Computed values

compound	space group	case	functional	QTAIM charge of the Fe atom with the defect in the +1 charge state [e]	QTAIM charge of the Fe atom with the defect in the 0 charge state [e]
zinc-blende GaSb	F-43m	point defect Fe_i	r²SCAN+rVV10	0.47	0.30